Sr₂GdO₄ (Pbam), 155Gd Mössbauer spectrum by DFT (r2SCAN) => isomer shift δ at the Gd site referred to a source embedded in SmPd₃ 0.25 mm/s, eQV_zz(Gd) 6.86 mm/s, Vzz(Gd) 15.6 ×10²¹ V/m², quadrupole asymmetry parameter for gadolinium 0.78